DFT results

[r2SCAN+rVV10//rev-vdW-DF2] NH3 adsorbate on D0₂₃-type ZrAl3(110), Al termination (remark: the same calculation in rev-vdW-DF2 missed its lab check): ΔE_ads (negative for stable adsorption) = -1.03 eV
[optB88-vdW//rev-vdW-DF2] chd adsorbed on Rh(111) precovered with 9.9 F per nm², 1.01 nm² cell, chd: 1,3-cyclohexadiene (remark: the same calculation in rev-vdW-DF2 missed its lab check on clean surfaces): ΔE_ads (negative for stable adsorption) = -2.53 eV, adsorption energy difference from the bare surface (positive if weaker) = -0.22 eV
[r2SCAN ΔSCF on r2SCAN+rVV10 geometries] Mo(110) with half a monolayer of O adsorbed at three-fold hollows in a (2×1) pattern, Si atom (bonded to 3 H and N) of intact adsorbed SiH3(NMe2), surface concentration Γ = 0.89 nm⁻² (remark: not checked against measurements; at best metastable, as a reacted form is lower): core-level Si 2p3/2 binding-energy shift (relative to Si bonded to 3 H and N in gaseous SiH3(NMe2), after adding the adsorbate-free surface's work function) = -0.88 eV, initial-state part of the Si 2p3/2 shift (relative to Si bonded to 3 H and N in gaseous SiH3(NMe2), after adding the adsorbate-free surface's work function) = 1.70 eV, final-state (screening) part of the Si 2p3/2 shift (relative to Si bonded to 3 H and N in gaseous SiH3(NMe2), after adding the adsorbate-free surface's work function) = -2.58 eV
[harmonic transition-state theory on r2SCAN+rVV10//rev-vdW-DF2] reaction NiCp2* → Ni(cyclo[CCHCHCHCH])(Cp)* + H* on Ni-terminated δ-Ni2Si(100) (axes b < a < c) (remark: the same calculation in rev-vdW-DF2 missed its lab check on barriers; an adsorbate's ring lies on the surface, and has nearly left its metal): log10 of the reverse reaction rate per site in s⁻¹ at unit coverages and 300 °C = -17.2
[r2SCAN+rVV10//rev-vdW-DF2] loss of one CH3CH(CH2)CH3 ligand from Al(CH3CH(CH2)CH3)2(Me-amd)* to give Al(CH3CH(CH2)CH3)(Me-amd)* + CH3CH(CH2)CH3* on RuAl(110) (Al/Ru-terminated), Me-amd: N,N'-dimethylacetamidinate (remark: this method puts whole depositions too far uphill; the slab's lower magnetic state isn't used): reaction energy at infinite separation of the adsorbed species = -0.44 eV
[r2SCAN + transition-state theory] interstitial H in amorphous In-Ga-Mg-O with an In:Ga:Mg atomic ratio of 1:1:1, site-averaged (remark: a learned potential made the glass; not checked against measurements): log10 of the intersite proton jump rate in Hz at 100 °C, lowest-barrier hop between O sites, charge state +1 = 4.7, log10 of the intersite proton jump rate in Hz at 250 °C, lowest-barrier hop between O sites, charge state +1 = 7.1, log10 of the intersite proton jump rate in Hz at 400 °C, lowest-barrier hop between O sites, charge state +1 = 8.4
[r2SCAN+rVV10] bare W(110), band of the antisymmetric C-H stretch of CH3 bonded to C (the lower in wavenumber of 2 such; 2 modes per cell) at the reacting site after the step Ru(dmbd)(CO)3 → Ru(dmbd)(CO)2* + CO* (dmbd = 2,3-dimethylbutadiene), 1.1 nm² cell (remark: such values missed their lab check in r2SCAN+rVV10; the product may have lower forms): harmonic wave number of the lowest-energy mode in the band = 3038 cm-1, harmonic wave number of the uppermost mode in the band = 3070 cm-1
[ωB97X-D3(BJ)] gas-phase oxygen transfer Cu(hfac) + N2O → CuO(hfac) + N2, hfac: hexafluoroacetylacetonate: new Cu–O bond length in the first product = 1.75 Å, Cu–O Mayer bond order in the first product (new bond) = 1.18, Hirshfeld charge of Cu in the first product = 0.63 e
[PBEsol ΔSCF on r2SCAN+rVV10 geometries] α-cristobalite SiO2(101) surface with 4.9 single silanol groups per nm², In atom (bonded to 3 Br, and to O of the surface) of intact adsorbed InBr3, surface concentration Γ = 0.61 nm⁻² (remark: its lab check passed, but had no case like this; its calibration, in a metal, may not carry over): In 3d5/2 binding energy (referenced to the vacuum level of the adsorbate-free surface, calibrated to one measured line) = 451.50 eV
[HSE06-D3//r2SCAN+rVV10] GaMe3 adsorbed on Si(111), with one F on each top Si atom, molecularly adsorbed at 0.87 per nm² (remark: not checked against measurements; an idealized termination): binding energy to the surface (negative if bound) = -0.39 eV
[PBEsol on HSE06 geometries] gallium monoarsenide (GaAs), vacancy-tin pair (Vac(Ga)–Sn(Ga)), charge 0, spin 1, about Cs symmetry, nucleus: As with 4 Ga at 2.45 to 2.48 Å, 6.84 Å from the atom with the most spin, mean of 2 alike (remark: probably depends on the cell's size; the isotropic part lacks core polarization; in a test radical the isotropic part was over 25% off the all-electron value): ⁷⁵As isotropic hyperfine coupling constant a_iso = 5.62 MHz, ⁷⁵As anisotropic hyperfine constant b (A∥ = a + 2b) = 7.54 MHz
[DFT (r2SCAN)] amorphous In-Ga oxide (In:Ga = 1:1), O atom (bonded to 2 In and 1 Ga; to 1 In and 2 Ga without the defect; 3.84 Å from the defect) at an O vacancy holding one H (charge -1; as H on metal; the missing O was bonded to 3 In and 1 Ga; nearest metals Ga at 1.9 Å, In at 2.4 Å, In at 2.6 Å, In at 2.7 Å and In at 3.1 Å) (remark: such values missed their lab check; a learned potential made the glass; it may ionize in a larger cell; metals trap two of the electrons, and in HSE06 such forms are almost never as stable as charge +1; includes a lasting rearrangement of the glass): ¹⁷O quadrupolar coupling constant C_Q = 4.90 MHz, electric field gradient asymmetry parameter = 0.44
[HSE06 on r2SCAN geometries] substitutionally Mo-doped Zn2SnO4 (P4122) (12.5% of Zn sites, 3.1×10²¹ cm⁻³), periodic supercell, dopant charge state q = 0, site next to 6 O, undoped r2SCAN cell parameters, SOC not included (remark: not checked against measurements): Fermi velocity relative to that of the undoped band, corrected for supercell zone folding = 0.95, spectral weight retained by the unfolded band at E_F = 94 %, Mo-projected weight of the band at E_F = 2.6 %, percentage contribution of the replaced atom to the undoped band at the Fermi level = 1.8 %
[ωB97M-V/SMD//B3LYP-D4 with no outer waters] aqueous conversion of [Ga(C8H4O4)(H2O)4]⁺ (octahedral, singlet, ligand bound by 2 carboxyl O) to [Ga(C8H5O4)(OH)(H2O)4]⁺ (octahedral, singlet, ligand bound by 1 carboxyl O, protonated at carboxyl O), balanced by liquid water; ligand, in any protonation state: phthalate (remark: not checked against measurements): ΔG⦵ at 25 °C = 6.4 kJ/mol
[r2SCAN-D4//ωB97X-D3(BJ)] ligand redistribution MoO2F2(g) + BCl3(g) → MoO2ClF(g) + BCl2F(g) (remark: not checked against measurements): ΔH‡(298 K) relative to separated reactants on the singlet surface = 11.1 kJ/mol
[r2SCAN-D4//ωB97X-D3(BJ)] reactant complex of the gas-phase reaction Si(CH3)2(N(CH3)2)2 + Si(OH)3(Si(OH)3) → Si(CH3)2(N(CH3)2)(Si(OH)3) + Si(OH)3(N(CH3)2), singlet; second reactant: a molecular model of an oxygen vacancy, which is an Si-Si bond; surface modeled: silica (remark: not checked against measurements): H_rel (298 K, separated reactants as zero) = -54.1 kJ/mol
[PBEsol on r2SCAN geometries] AlF3, recoiling F atom, α-AlF3 structure, bonded to 2 Al, 176-atom cell at 0 K, kicked along [0.86 0.14 -1 0.32], 29° from pointing at a bonded neighbour, on a line that passes 0.9 Å from the Al atom 1.6 Å ahead, one trajectory after a recoil of 29.7 eV (remark: not checked against measurements): trajectory maximum of E_pot − E_pot(perfect crystal) = 18.44 eV
[DD-PBE0 on HSE06 geometries] aluminium nitride (AlN), vacancy-yttrium pair (Vac(N)–Y(Al)), charge -1, spin 1, about Cs symmetry, nucleus: Y with 4 N at 2.20 to 2.89 Å, part of the defect and with the most spin (remark: the ground state is unsure): atomic spin population (Voronoi partitioning) = 0.489 electrons
[RPBE + harmonic transition-state theory] cubic elemental iron (Fe) (Im-3m), chlorine interstitial migration, ferromagnetic phase, in Cl2 at P = 1 bar, infinite-dilution behavior and no compound precipitation assumed (remark: not checked against measurements; the small cell strains the interstitial, raising its energy; the small cell strains the saddle, raising its energy): common logarithm of the permeability coefficient in atoms per metre per second at 100 °C = -50.1, common logarithm of the permeability coefficient in atoms per metre per second at 400 °C = -19.9, common logarithm of the permeability coefficient in atoms per metre per second at 800 °C = -5.9
[ωB97M-V/C-PCM//B3LYP-D4] the aqueous cleavage of the Hf-N bond of HfF3-NHHf(OH)3 (a cluster model of the oxidised surface of a nitride of Hf) by H2O2 (keeping its O-O bond), 3 further explicit waters, etchant at 1 mol/L, a path on which the metal first binds the new group (remark: this method missed its lab check; includes the metal's uptake of water; the metal may hold too few waters; forms with a further bridge, which can be much lower, were left out): G_rel of the reactant complex (RC) at 25 °C, with the infinitely separated reactants set to zero = -212.5 kJ/mol, G(TS1) − G(separated reactants) for Hf–O formation at 25 °C = -188.0 kJ/mol, Gibbs free energy of the first intermediate (bond intact, new non-water ligand on the metal) relative to the separated reactants at 25 °C = -240.9 kJ/mol, Gibbs free energy change from the isolated reactants to the second transition state (hydrogen transfer) at 25 °C = -238.0 kJ/mol, G_rel of intermediate 2 after coordination of a new non-water ligand to the metal and before bond cleavage (25 °C, reference: separated reactants) = -262.5 kJ/mol, ΔG(TS3, Hf–N cleavage) vs. separated reactants at 25 °C = -183.6 kJ/mol
[PBEsol ΔSCF on r2SCAN+rVV10 geometries] amorphous HfO2 surface with OH at an areal density of 6.7 nm⁻², surface Hf atom (bonded to 6 O, and to N of the adsorbate; 3.2 Å below the adsorbate-free surface's top heavy atom) beside intact adsorbed HNEtMe, surface concentration Γ = 0.84 nm⁻² (remark: its lab check passed, but had no case like this; one small patch, and a learned potential made the glass; its calibration, in a metal, may not carry over; less sure for a transition metal in a compound): Hf 4f7/2 binding energy (referenced to the vacuum level of the adsorbate-free surface, calibrated to one measured line) = 20.37 eV
[r2SCAN ΔSCF on r2SCAN+rVV10 geometries] Si0.5Ge0.5(100)-(2×1) with the dangling bond of every dimer atom saturated by one Cl, C atom (bonded to H and 2 C; one of 5 alike) of intact adsorbed aniline, surface concentration Γ = 0.82 nm⁻² (remark: one random arrangement of the alloy): C 1s binding energy (referenced to the vacuum level of the adsorbate-free surface, calibrated to one measured line) = 290.33 eV
[ωB97M-V//ωB97X-D3(BJ)] gas-phase protolysis Sn(N(CH3)2)4 + HCl → Sn(N(CH3)2)3Cl + HN(CH3)2: H(products) − H(reactants) at 298 K = -96.8 kJ/mol, free enthalpy of reaction Δ_rG at 100 °C and 1 bar = -110.5 kJ/mol, free enthalpy of reaction Δ_rG at 200 °C and 1 bar = -114.5 kJ/mol, free enthalpy of reaction Δ_rG at 300 °C and 1 bar = -118.4 kJ/mol, free enthalpy of reaction Δ_rG at 400 °C and 1 bar = -122.2 kJ/mol
[r2SCAN+rVV10//rev-vdW-DF2] Ti(N(CH3)2)4 adsorbed on Si-terminated C54-TiSi2(111) precovered with 7.7 CH3 per nm², surface cell area 1.82 nm² (remark: the same calculation in rev-vdW-DF2 missed its lab check on clean surfaces; the surface itself rearranges; the clean surface was searched harder than the layer; it binds differently on the clean surface): adsorption energy difference from the bare surface (positive if weaker) = 1.40 eV